DFT results

formula, symmetry, functional, remark, result
ordered Li2Se0.8S0.2, "R-3m, No. 166", r2SCAN meta-GGA, -, splitting of the top two valence bands 0.00 eV
LaZn3Ge2, "C2/m, No. 12", r2SCAN meta-GGA, -, wavelength at the reflectance minimum 530 nm; reflectance at the dip 55 %
Hf3Zr2In3, "Pmmm, No. 47", r2SCAN meta-GGA, -, unscreened plasma energy of the conduction electrons 3.26 eV; minimum unscreened ħω_p over polarizations 2.50 eV; lowest plasmon frequency 14.50 eV; negative of the ratio of the real to the imaginary part of the permittivity at 633 nm 0.04; fraction of incident sunlight absorbed by an opaque specimen 43 %; daylight transmittance of a 10 nm film 27 %
Li2CeNiO4, "I-4m2, No. 119", r2SCAN+U, -, net magnetization 0.00 Bohr magnetons per atom
Cs2Mg2S3, "C2/m, No. 12", r2SCAN+rVV10, -, electric field gradient V_zz at Cs -10.1 ×10²¹ V/m²; asymmetry parameter η of the Cs EFG tensor 0.81; magnitude of e²qQ/h at the Cs site 0.834 MHz; highest NQR transition frequency for Cs 0.166 MHz; electric field gradient V_zz at Mg -0.92 ×10²¹ V/m²; asymmetry parameter η of the Mg EFG tensor 0.94
Tl3CoCl5, "I4/mcm, No. 140", r2SCAN+U+rVV10 shifted to the HSE06 gap, -, real part of the refractive index at 589 nm with the electric field perpendicular to c 2.11; real part of the refractive index for E ∥ c at 589 nm 2.07
ScCo2CP, "Cmcm, No. 63", r2SCAN meta-GGA, "metallic, and in good metals electrons carry most of the heat", K/μ 2.15; speed of sound (longitudinal) 7.45 km/s; transverse wave speed c_T 3.99 km/s; average speed of sound 4.45 km/s; Debye characteristic temperature 587 K; minimum lattice thermal conductivity κ_min 1.7 W/mK
C14H16O5, P-1, r2SCAN+rVV10, -, hole effective mass m_h* at 6° from [100] 14 mₑ; hole effective mass m_h* at 6° from the (001) normal 26 mₑ
CsRb2Cu2Cl6, "C2/m, No. 12", r2SCAN+rVV10, -, volume magnetization μ_0M 0.033 T; spin polarization P at the Fermi energy -100 %
MgMnIn4S8, "R3m, No. 160", r2SCAN meta-GGA, -, enthalpy of formation -0.95 eV atom⁻¹
CeYSe3, "Cmcm, No. 63", r2SCAN+rVV10, -, volume magnetization μ_0M 0.086 T
TlHS4, P-1, r2SCAN+rVV10, -, m_h* (DOS) 3.0 mₑ; hole effective density of states (Nv) at 300 K 1.3e+20 per cm³; splitting of the top two valence bands 0.30 eV
ordered Sr0.4Ca0.6, "Fdd2, No. 43", r2SCAN meta-GGA, -, bulk modulus under hydrostatic loading 14.3 GPa
roubaultite (Cu2U3O8(CO3)2(OH)2·4H2O), -, r2SCAN+U+rVV10, -, mean Bader effective charge Q_B of Cu 1.32 e; mean Bader effective charge Q_B of U 3.07 e; mean Bader effective charge Q_B of H 0.64 e; mean Bader effective charge Q_B of C 2.41 e; mean Bader effective charge Q_B of O -1.15 e
GdAl3C3, "P63/mmc, No. 194", r2SCAN meta-GGA, -, reflectivity (450 nm) 30 %; reflectivity (550 nm) 32 %; reflectivity (633 nm) 32 %; reflectivity (650 nm) 32 %
Ag2AsO4, Fddd, r2SCAN meta-GGA, -, theoretical band gap E_g of the nonmetallic spin channel 1.49 eV